Computed values

We ran r2SCAN+rVV10 on SiH2(NMe2)2 adsorbed on fluorinated monoclinic HfO2(-111), with 18.3 F per nm² (coverage 0.76 per nm², intact) (remark: the surface is metastable, as it has a lower form; a bond of the surface opens) and found that its shortest bond from adsorbate N to surface Hf is 2.29 Å, its largest change in Si-N bond length on adsorption is 0.156 Å, its largest change in C-N bond length on adsorption is 0.054 Å and its largest change in Si-H bond length on adsorption is -0.029 Å.